Simulation summary

r2SCAN+rVV10 with HSE06 band edges predicts that the cubic BP(111)A/orthorhombic InGaN₂(010) [wurtzite (10-10)] interface, fit 2 has a hole barrier from the film into the substrate of 1.05 eV and an electron barrier from the substrate into the film of 1.40 eV.

HSE06+SOC predicts that the interface of In₀.₄₃₇₅Al₀.₅₆₂₅As₀.₈₇₅Sb₀.₁₂₅ with Al₀.₁₂₅Ga₀.₈₇₅As₀.₃₁₂₅Sb₀.₆₈₇₅ (substrate: GaSb(001)) has an electron barrier from the first layer into the second layer of 0.0379 eV, a hole barrier from the first layer into the second layer of -0.503 eV, a calculated Eg(first layer) of 0.938 eV and a calculated Eg(second layer) of 0.473 eV.

r2SCAN+rVV10 predicts that orthorhombic La₃TaO₇(001) covered by orthorhombic NbB(001), fit 2 has a shortest distance across the interface of 2.02 angstrom and a dipole potential step across the interface of 0.185 eV.

DFT-r2SCAN predicts that Cd in Cu has a rate of change of γSF with solute content of -2.86 mJ/m² per at.%, a solute-free stacking fault energy of 51.1 mJ/m² and a misfit volume ΔV of 8.48 Å3.

r2SCAN+rVV10 with HSE06 band edges gives I4/mmm K2HgO2(001) on I-42d CuInS2(110) a hole barrier from the film into the substrate of -0.368 eV and an electron barrier from the substrate into the film of 1.73 eV.

Experiment gives WB (I41/amd) a formation enthalpy of -63 kJ/mol (α, tetragonal Bg α-MoB-type, 298 K). DFT-r2SCAN predicts that α-WB in I4₁/amd has a ΔEf of -0.4 eV per atom.

r2SCAN+rVV10 predicts that tetragonal Cr₅B₃(101) covered by tetragonal TiAl(001) has an interface separation energy of 6.33 J m-2, a shortest distance across the interface of 2.26 angstrom and a contact potential difference of -0.242 eV.

r2SCAN+rVV10 predicts that hexagonal Ho(0001) covered by cubic Li(111) has an interface separation energy of 1.39 J m-2, a shortest distance across the interface of 2.95 angstrom and a contact potential difference of -0.479 eV.

r2SCAN+rVV10 with HSE06 band edges gives Fm-3m TaC(100) on P63/mmc BaAgSb(10-10) (remark: this method failed a lab check: a barrier's change between two metals on one substrate) an n-SBH of 0.452 eV and a p-SBH of -0.0976 eV.

r2SCAN with HSE06 band edges gives ZrSi in contact with CdS(0001) (remark: this method failed a lab check: a barrier's change between two contacts on one III–V crystal; this method failed a lab check: a barrier's change between two nitrides or other such compounds on Si or Ge) an n-SBH of -0.0462 eV and a p-SBH of 2.21 eV.

r2SCAN+rVV10 with HSE06 band edges gives the trigonal Se(101̄0)/cubic GaAs(110) interface a hole barrier from the film into the substrate of -0.233 eV and an electron barrier from the substrate into the film of 0.0366 eV.

Experiment gives the interface of GaAs with CuBr a valence band offset of 0.85 eV (GaAs's edge is the higher, photoemission) and a conduction band offset of 0.74 eV (CuBr's edge is the higher, photoemission). r2SCAN+rVV10 with HSE06 band edges gives the cubic GaAs(110)/cubic CuBr(110) interface a hole barrier from the film into the substrate of 0.617 eV and an electron barrier from the substrate into the film of -0.264 eV.

r2SCAN+rVV10 with HSE06 band edges predicts that the cubic Ta(110)/SiO₂(100) [P4₁2₁2] contact (remark: this method failed a lab check: a barrier's change between two metals on one substrate) has an n-SBH of 2.75 eV and a p-SBH of 4.81 eV.

r2SCAN+rVV10 with HSE06 band edges predicts that Pt(001)/corundum-structured Al₂O₃(011̄2) has an n-SBH of 4.65 eV.

r2SCAN+rVV10 gives Os(0001)/BaO-terminated BaTiO₃(001) an interfacial distance of 3.50 angstrom.

a dielectric-dependent hybrid+SOC gives the interface of SrSn₀.₂₅Ti₀.₇₅O₃ with Y₀.₅Bi₀.₅ScO₃ (substrate: SrTiO₃(001)) a hole barrier from the first layer into the second layer of -1.09 eV, a calculated Eg(first layer) of 3.81 eV and a calculated Eg(second layer) of 4.16 eV.